{"formula": "Fe5SiB2", "sg": "I4/mcm", "case": "Si 2p core level, reference: silicon, in space group 227", "xc": "r2SCAN", "binding energy from the Fermi level [eV]": 98.80, "binding energy shift [eV]": 0.01, "initial state part of the shift [eV]": 0.21, "screening part of the shift [eV]": -0.20}
{"formula": "MoIr3", "sg": "P63/mmc", "case": "Ir 4f core level, reference: iridium, in space group 225", "xc": "r2SCAN", "binding energy from the Fermi level [eV]": 60.84, "binding energy shift [eV]": 0.04, "initial state part of the shift [eV]": 0.02, "screening part of the shift [eV]": 0.01}
{"formula": "Mn5Si3-type Zr5Si3", "sg": "P6_3/mcm", "case": "Si 2p core electrons, reference: silicon, in space group 227", "xc": "r2SCAN", "binding energy from the Fermi level [eV]": 98.15, "binding energy shift [eV]": -0.64, "initial state part of the shift [eV]": -0.34, "screening part of the shift [eV]": -0.30}
{"formula": "A15 PdV3", "case": "V 2p core electrons, reference: vanadium, in space group 229", "xc": "r2SCAN", "binding energy from the Fermi level [eV]": 512.43, "binding energy shift [eV]": 0.33, "initial state part of the shift [eV]": 0.39, "screening part of the shift [eV]": -0.05}
{"formula": "yttrium hexaboride (YB6)", "sg": "Pm-3m", "case": "Y 3d core electrons, reference: yttrium, in space group 194", "xc": "r2SCAN", "binding energy from the Fermi level [eV]": 157.71, "binding energy shift [eV]": 1.91, "initial state part of the shift [eV]": 2.06, "screening part of the shift [eV]": -0.15}
{"formula": "Sc4O", "sg": "Cmce", "case": "Sc 2p core level, reference: scandium, in space group 194", "xc": "r2SCAN", "binding energy from the Fermi level [eV]": 398.27, "binding energy shift [eV]": -0.03, "initial state part of the shift [eV]": 0.13, "screening part of the shift [eV]": -0.16}
{"formula": "Al3Ru2", "sg": "I4/mmm", "case": "Ru 3d5/2 core electrons", "xc": "HSE06", "binding energy from the Fermi level [eV]": 277.56}
{"formula": "rock-salt ScAs", "sg": "Fm-3m", "case": "Sc 2p3/2 core level", "xc": "HSE06", "remark": "The crystal has few states at the Fermi level, so the lifted electron may raise that level in the supercell, and the energy with it. In r2SCAN such crystals' lines lay up to 0.8 eV above those with the electron taken out", "binding energy from the Fermi level [eV]": 399.34}
{"formula": "FeB-type titanium monosilicide", "sg": "Pnma", "case": "Si 2p3/2 core electrons", "xc": "HSE06", "binding energy from the Fermi level [eV]": 98.98}
{"formula": "monoclinic TaS3", "sg": "P21/m", "case": "Ta 4f core level, reference: tantalum, in space group 229", "xc": "r2SCAN", "binding energy from the Fermi level [eV]": 24.05, "binding energy shift [eV]": 2.45, "initial state part of the shift [eV]": 2.42, "screening part of the shift [eV]": 0.03}
{"formula": "L12 Ni3Fe", "case": "Ni 2p core electrons, reference: NiAl, in space group 221", "xc": "r2SCAN", "binding energy from the Fermi level [eV]": 852.49, "binding energy shift [eV]": -0.31, "initial state part of the shift [eV]": 0.32, "screening part of the shift [eV]": -0.63}
{"formula": "manganese tetraboride (MnB4)", "sg": "Immm", "case": "B 1s core electrons, reference: ZrB2, in space group 191", "xc": "r2SCAN", "binding energy from the Fermi level [eV]": 188.12, "binding energy shift [eV]": 0.22, "initial state part of the shift [eV]": 0.21, "screening part of the shift [eV]": 0.01}
{"formula": "Cr5B3", "sg": "I4/mcm", "case": "Cr 2p core electrons, reference: chromium, in space group 229", "xc": "r2SCAN", "binding energy from the Fermi level [eV]": 574.32, "binding energy shift [eV]": 0.06, "initial state part of the shift [eV]": 0.16, "screening part of the shift [eV]": -0.10}
{"formula": "D022 niobium trialuminide", "case": "Nb 3d5/2 core electrons", "xc": "HSE06", "binding energy from the Fermi level [eV]": 201.58}
{"formula": "monoclinic niobium(IV) telluride", "sg": "C2/m", "case": "Te 3d core electrons, reference: NiTe2, in space group 164", "xc": "r2SCAN", "binding energy from the Fermi level [eV]": 572.24, "binding energy shift [eV]": -0.38, "initial state part of the shift [eV]": -0.75, "screening part of the shift [eV]": 0.37}
{"formula": "Ir2B3", "sg": "P63/mmc", "case": "B 1s core level, reference: ZrB2, in space group 191", "xc": "r2SCAN", "binding energy from the Fermi level [eV]": 189.18, "binding energy shift [eV]": 1.28, "initial state part of the shift [eV]": 1.51, "screening part of the shift [eV]": -0.24}
{"formula": "L12 Ir3Ta", "case": "Ir 4f core electrons, reference: iridium, in space group 225", "xc": "r2SCAN", "binding energy from the Fermi level [eV]": 60.54, "binding energy shift [eV]": -0.26, "initial state part of the shift [eV]": -0.45, "screening part of the shift [eV]": 0.19}
{"formula": "Fe2ZrSi2", "sg": "I4/mmm", "case": "Si 2p core electrons, reference: silicon, in space group 227", "xc": "r2SCAN", "binding energy from the Fermi level [eV]": 98.68, "binding energy shift [eV]": -0.11, "initial state part of the shift [eV]": 0.12, "screening part of the shift [eV]": -0.22}
{"formula": "Fe5Al8", "sg": "I-43m", "case": "Fe 2p core level, reference: LaFePO, in space group 129", "xc": "r2SCAN", "binding energy from the Fermi level [eV]": 707.20, "binding energy shift [eV]": 0.40, "initial state part of the shift [eV]": 0.49, "screening part of the shift [eV]": -0.09}
{"formula": "LaPd2Si2", "sg": "I4/mmm", "case": "Pd 3d core level, reference: palladium, in space group 225", "xc": "r2SCAN", "binding energy from the Fermi level [eV]": 336.55, "binding energy shift [eV]": 1.47, "initial state part of the shift [eV]": 0.90, "screening part of the shift [eV]": 0.57}
{"formula": "In3Ir", "sg": "Pnma", "case": "In 3d core electrons, reference: indium, in space group 139", "xc": "r2SCAN", "binding energy from the Fermi level [eV]": 443.93, "binding energy shift [eV]": 0.03, "initial state part of the shift [eV]": -0.05, "screening part of the shift [eV]": 0.08}
{"formula": "D019 WIr3", "sg": "P63/mmc", "case": "Ir 4f core level, reference: iridium, in space group 225", "xc": "r2SCAN", "binding energy from the Fermi level [eV]": 60.91, "binding energy shift [eV]": 0.11, "initial state part of the shift [eV]": 0.07, "screening part of the shift [eV]": 0.03}
{"formula": "BaNi2P4", "sg": "I4/mmm", "case": "Ba 3d core level, reference: barium, in space group 229", "xc": "r2SCAN", "binding energy from the Fermi level [eV]": 779.69, "binding energy shift [eV]": -0.81, "initial state part of the shift [eV]": -1.58, "screening part of the shift [eV]": 0.77}
{"formula": "Ti7SiN8", "sg": "Fm-3m", "case": "Ti 2p core electrons, reference: titanium, in space group 194", "xc": "r2SCAN", "binding energy from the Fermi level [eV]": 454.54, "binding energy shift [eV]": 0.74, "initial state part of the shift [eV]": 0.88, "screening part of the shift [eV]": -0.14}